## pristine p(2×2)-reconstructed Si(100) with buckled dimers, surface Si atom (bonded to 3 Si, and to Br of the adsorbate; 0.3 Å below the adsorbate-free surface's top heavy atom) beside reacted SiBr4 (split into Br3Si (on Si) and Br (on Si)), adsorbed at a surface density of 0.85 × 10¹⁴ per cm²
r²SCAN+rVV10 results
remark: other products may be lower
lower end of the Si–Si bond-length range: 2.36 Å
maximum Si–Si bond length: 2.42 Å
length of the Si-Br bond to the adsorbed species: 2.24 Å